{"compound": "cubic Nb₂CrCu", "space_group": "Fm3̄m, #225", "method": "DFT-LDA", "average volume per atom [Å³ per atom]": 14.3}
{"compound": "hexagonal cesium chloride", "space_group": "P6₃/mmc, #194", "method": "DFT (PBEsol)", "theoretical bandgap [eV]": 4.83, "observed": "CsCl (Pm-3m): band gap 8.1 eV"}
{"compound": "tetragonal LiAgGa₂Te₄", "space_group": "I4̄, #82", "method": "r2SCAN meta-GGA", "direction-averaged hole mass mh (harmonic mean) [m_0]": 0.314}
{"compound": "tetragonal Hf₂GaSb₃", "space_group": "P4̄m2, #115", "system": "pressurized to 3 GPa", "method": "HSE06 hybrid DFT", "average volume per atom [Å³ per atom]": 21.4}